With r2SCAN molecular dynamics, we obtain for the recoil ejection of SiCl from the surface of β-Si3N4(0001) with 6.0 NH2 and 6.0 NH per nm², then modified (NH2 replaced by Cl: 0.7 per nm²) (kick along the outward normal to the group SiCl as a whole, which has 3 Si-N bonds to the surface and whose Si lies 2.30 Å below the highest atom, 1.50 nm² cell at 0 K, one trajectory after a recoil of 37.37 eV) an angle of its flight from the normal (as the Si comes clear) of 34 degrees, a kinetic energy of its lateral motion (as the Si comes clear) of 0.69 eV, a kinetic energy of the slab (as the Si comes clear) of 2.48 eV and a largest displacement in the slab (as the Si comes clear) of 1.67 Å.